Computed values

compound	space group	theory	result
C24H24BN	I-42m	r2SCAN+rVV10	quadrupole coupling size (N) 0.043 MHz; highest NQR line (N) 0.033 MHz
CaAlC	R-3m	r2SCAN+rVV10	quadrupole coupling size (Al) 2.93 MHz; highest NQR line (Al) 0.880 MHz; field gradient Vzz (C) 0.16 ×10²¹ V/m²; field gradient's asymmetry (C) 0.00